{"compound": "fluorine-terminated (0001) surface of α-quartz SiO2 (9.7 F atoms per nm²)", "system": "etch step (*O)2SiF2 + H(g) → (*O)SiHF2 + *O• (H• breaking the Si-O back bond, from the Si side), 1.44 nm² surface cell", "method": "rev-vdW-DF2//r2SCAN+rVV10", "remark": "not checked against measurements", "E_ads of the reactant (negative if bound) [eV]": -0.06, "product energy relative to the separated reactants [eV]": 1.67}
{"compound": "H-saturated Si(100)-(2×1) dimer surface, one H per dimer atom", "system": "reaction Si-H* + SbCl3 → Si-SbCl2* + HCl (ligand exchange on a hydrogen-ended surface), 1.18 nm² surface cell", "method": "rev-vdW-DF2//r2SCAN+rVV10", "remark": "not checked against measurements", "reactant adsorption energy (negative if bound) [eV]": -0.39, "reaction energy from separated reactants to separated products [eV]": 0.07, "reaction energy ΔE, separated reactants → adsorbed products (before desorption) [eV]": -0.01, "desorption energy E_des (gaseous product) [eV]": 0.08}